Simulation summary

r²SCAN predicts that Cu<sub>3</sub>VS<sub>2</sub>Te<sub>2</sub> (Cmm2) has a hole mass (harmonic mean over directions) of 0.451 m_e.

GGA-PBEsol gives Mg<sub>2</sub>Ge<sub>2</sub>PAs<sub>3</sub> (C2) a hole mass (harmonic mean over directions) of 0.173 m_e, a shear modulus (Hill average) of 26.15 GPa, a Young's modulus (Hill average) of 68.47 GPa, a Poisson's ratio (Hill average) of 0.309, a longitudinal speed of sound in a polycrystal of 4.927 km/s and a transverse speed of sound in a polycrystal of 2.589 km/s.

SCAN+rVV10 gives Al<sub>3</sub>GaSe<sub>2</sub>S<sub>2</sub> (Cm) a hole mass (harmonic mean over directions) of 0.485 m_e.

GGA-PBEsol gives MgCdTeSe (Cc) a hole mass (harmonic mean over directions) of 0.304 m_e, a shear modulus (Hill average) of 13.78 GPa, a Young's modulus (Hill average) of 37.38 GPa, a highest zone-centre vibration of the computed cell of 281.8 cm⁻¹, an energy of mixing from MgCdSe2 and MgCdTe2 in the I-42d structure of 7.122 meV/atom and a Poisson's ratio (Hill average) of 0.357.

r²SCAN predicts that ZrGe<sub>2</sub>N<sub>4</sub> (I-42d) has a hole mass (harmonic mean over directions) of 0.824 m_e.

HSE gives RbPt<sub>2</sub>S<sub>3</sub> (R-3m) a hole mass (harmonic mean over directions) of 1.910 m_e.

r2SCAN+D3(BJ) predicts that Ga<sub>2</sub>Ge<sub>2</sub>TeS (P2/m) has a hole mass (harmonic mean over directions) of 0.234 m_e.

GGA-PBEsol gives NaBGeO4 (I-4) (remark: doubtful) a hole mass (harmonic mean over directions) of 2.542 m_e.

GLLB-SC gives ScSb3Se4S2 (Pm) a hole mass (harmonic mean over directions) of 0.521 m_e.

GGA-PBEsol gives CuAgNb<sub>2</sub>O<sub>6</sub> (P2<sub>1</sub>) a hole mass (harmonic mean over directions) of 2.859 m_e and an energy of mixing from CuNbO3 and AgNbO3 in the P21/c structure of 19.38 meV/atom.

r²SCAN predicts that CuHg2BS4 (I-4) has a hole mass (harmonic mean over directions) of 0.249 m_e.

HISS gives Li<sub>3</sub>Hg<sub>2</sub>In<sub>3</sub>S<sub>8</sub> (P-4) a hole mass (harmonic mean over directions) of 0.590 m_e.

mBJ predicts that Ta<sub>3</sub>NbN<sub>4</sub>O<sub>4</sub> (Cm) (remark: doubtful) has a hole mass (harmonic mean over directions) of 1.500 m_e.

GGA-PBEsol gives Al<sub>2</sub>BP<sub>2</sub>As (I-4m2) a hole mass (harmonic mean over directions) of 0.288 m_e, a shear modulus (Hill average) of 53.07 GPa, a Young's modulus (Hill average) of 134.8 GPa, an elastic constant C11 of 175.7 GPa and an elastic constant C12 of 36.57 GPa.

r2SCAN+rVV10 predicts that cubic K2MnH6 (Fm-3m, #225) (remark: doubtful) has a hole mass (harmonic mean over directions) of 2.901 m_e.

r²SCAN gives Mg<sub>3</sub>Hf<sub>2</sub>TiN<sub>6</sub> (C2/m) a hole mass (harmonic mean over directions) of 0.453 m_e.